Calculated properties

At the r2SCAN level, La$_2$Pt$_3$AlGe$_4$ [P-4m2, #115] shows an electronic density of states at the Fermi level N(E$_F$) of 0.34 per eV per atom.